{"compound": "H-saturated Si(100)-2×1 (two H per dimer, one on each Si)", "system": "band of the Si-H stretch of SiH bonded to three Si (2 modes per cell) at the reacting site before the step Si-H* + HfI4 → Si-HfI3* + HI, in-plane cell area of 1.2 nm²", "method": "DFT-PBEsol", "remark": "not checked against measurements; rough, from few k-points", "infrared intensity (per cell, summed over both in-plane directions) [km/mol]": 38}
{"compound": "α-cristobalite SiO₂(101) slab bearing 4.9 NH₂ per square nanometer of surface", "system": "band of the antisymmetric Hf-Cl stretch of Cl bonded to Hf (one mode per cell) at the reacting site after the step N-H* + HfCl4 → N-HfCl3* + HCl, in-plane cell area of 1.6 nm²", "method": "DFT-PBEsol", "remark": "not checked against measurements; one of several forms of this termination; the product may have lower forms; less sure, as it couples to atoms that were held; rough, from few k-points", "infrared intensity (per cell, summed over both in-plane directions) [km/mol]": 69}